{"formula": "clean (0001) surface of ruthenium", "case": "surface Ru atom (bonded to 9 Ru, and to 2 O of the adsorbate; 0.1 Å above the adsorbate-free surface's top heavy atom) beside the adsorbed product of the step RuO4 → RuO3* + O*, coverage 0.99 per nm²", "xc": "r2SCAN+rVV10", "remark": "the product may have lower forms", "minimum Ru–Ru bond length [angstrom]": 2.61, "length of the longest ruthenium–ruthenium bond [angstrom]": 2.86, "minimum Ru–O bond distance to the adsorbed species [angstrom]": 2.01, "d_max(Ru–O_ads) [angstrom]": 2.22}